Computed values

According to r2SCAN, LaAu4Sn (space group F-43m) has a density of electronic states g(E) within roughly 0.2 eV on either side of the Fermi level of 0.373 states/eV per atom. According to MACE-MPA-0+D3(BJ) (machine-learned potential), Sn2TeS6 (space group P-31m) has a softest optical mode frequency at q = 0 (negative if unstable) of 67.10 cm⁻¹. At the r2SCAN level, Ca3Ga3Si2SbO14 (space group P321) (biaxially strained by +1.5% in the (0001) plane) shows a volume per atom of 12.6 Å3/atom. According to MS1, MgIrZn2O6 (space group R3) (remark: doubtful: it includes the strain energy of another functional's geometry) has an enthalpy of formation of -1.31 eV atom⁻¹. According to HSE06, Na2AuCoO4 (space group Pm) (at p = 4 GPa) has a maximum site-projected spin moment of 1.772 μ_B. According to r2SCAN, CrCoFe6 (space group I4/mmm) (remark: doubtful) has a density of electronic states g(E) within roughly 0.2 eV on either side of the Fermi level of 0.672 states/eV per atom, a DOS spin polarization near E_F of -0.49 %, a Hill-averaged shear modulus G_H of 79.88 GPa, a Hill-averaged Young's modulus of 204.5 GPa, a maximum site-projected spin moment of 2.826 μ_B and a M_orb for the most magnetic atomic species of 0.044 μ_B. According to PBEsol, Ga5Sb2AsS3 (space group Pmm2) has a bulk modulus of 38 GPa. According to HSE06+D3, C4Cl3CoO4Pb (space group R3) has a calculated min. direct gap of 3.548 eV. According to optB88-vdW, KBaHgBi (space group F-43m) has a harmonic average of the effective mass of holes over crystal directions of 0.444 mₑ. According to WC, Nb3CrAl2C2 (space group P3m1) has a density of electronic states g(E) within roughly 0.2 eV on either side of the Fermi level of 0.443 states/eV per atom. At the r2SCAN level, SrLa2ZrO6 (space group R-3) shows a volume per atom of 16.1 Å3/atom. At the SCAN level, Ti3Ru2Ga3 (space group P-62m) shows a calculated energy gap of 0.00 eV. According to PBEsol, MoMnFeZn (space group F-43m) has a density of electronic states g(E) within roughly 0.2 eV on either side of the Fermi level of 0.943 states/eV per atom, a Fermi-surface average of v_F of 1.835 10⁵ m/s, a DOS spin polarization near E_F of -77.80 %, a Hill-averaged shear modulus G_H of 95.14 GPa, a Hill-averaged Young's modulus of 252.5 GPa and a C11 of 320.2 GPa. According to LDA, Tl4MnSnF12 (space group R-3m) (at p = 6 GPa) has a net magnetization of 0.17 μB/atom. At the PBEsol level, MgMnSn (space group P4/nmm) (spins alternating (110) planes) shows a crystallographic density D_x of 5.634 g/cm3 and an average nearest-neighbour interatomic distance of 2.771 Å. According to G0W0+BSE, KLiMg3O4 (space group Cm) has a lowest direct exciton binding energy of 0.770 eV, a first bright exciton energy E_X of 5.215 eV and a refractive index at λ = 589 nm from the Bethe–Salpeter equation of 1.693. At the LDA level, C2H6Cd (space group P21/c) shows a calculated min. direct gap of 3.902 eV. Experiment gives unstrained MgGeO3 (perovskite, Pnma) a bulk modulus of 229 GPa. According to MACE-MPA-0 (machine-learned potential), magnesium metagermanate (MgGeO3) (space group Pnma) (same cell size and shape as MgSiO3) has a bulk modulus of 313 GPa. At the LDA level, LiNbIrAl (space group P-42m) (biaxially strained by -0.8% in the (100) plane) shows a density of electronic states g(E) within roughly 0.4 eV on either side of the Fermi level of 0.256 states/eV per atom. At the TPSSh level, C10H6Se2 (space group P-1) (at p = 0.5 GPa) shows a calculated energy gap of 2.92 eV. At the mBJ level, MgHg2Zn3S6 (space group Cm) shows a calculated energy gap of 2.15 eV. At the PET-OMat-S (machine-learned potential) level, Sc4Ir3Pd (space group Cmmm) shows a volume per atom of 17.2 Å3/atom. According to r2SCAN, ordered Mg0.25Zn0.75Pt (space group I4/mmm) (biaxially strained by +2.4% in the (100) plane) has a calculated energy gap of 0.00 eV. At the PBEsol level, TiNiCo2 (space group P4/mmm) (same cell size and shape as TiRhCo2) shows a calculated energy gap of 0.00 eV. According to MS1, Mg6NiGa2 (space group P-62m) has a volume per atom of 18.8 Å3/atom. At the rev-vdW-DF2 level, TiMn2Se6 (space group P-3m1) shows a density of electronic states g(E) within roughly 0.2 eV on either side of the Fermi level of 0.501 states/eV per atom, a DOS spin polarization near E_F of -25.86 %, a maximum site-projected spin moment of 2.810 μ_B, a MAE per atom (> 0 for easy axis) of 0.185 meV atom⁻¹, a uniaxial magnetocrystalline anisotropy constant K_u (positive for easy axis) of 1.454 MJ/m³ and a M_orb for the most magnetic atomic species of 0.032 μ_B. According to PBEsol, Ba6Re2N6O (space group R-3) (biaxially strained by -1.6% in the (0001) plane) (remark: doubtful) has a net magnetization of 0.07 μB/atom. According to MACE-MPA-0 (machine-learned potential), CuAlTe2 (space group Pmm2) has an E − E(I-42d ordering) of 10.07 meV atom⁻¹. According to r2SCAN, ScTi2CrO6 (space group R3) (remark: doubtful) has a density of electronic states g(E) within roughly 0.2 eV on either side of the Fermi level of 0.249 states/eV per atom, a DOS spin polarization near E_F of -86.59 % and a maximum site-projected spin moment of 2.606 μ_B. At the vdW-DF3-opt1 level, Ti2RuNiBi2 (space group I-42d) (same cell size and shape as Ti2RuNiSb2) shows a calculated min. direct gap of 0.573 eV. According to r2SCAN, Cr3NbHf2N6 (space group P3m1) (at p = 7.5 GPa) has a calculated energy gap of 0.00 eV. At the PBEsol level, Y3Fe2B2N3 (space group I4/mmm) (spins alternating (101) planes) shows a crystallographic density D_x of 6.264 g/cm3 and an average nearest-neighbour interatomic distance of 1.975 Å.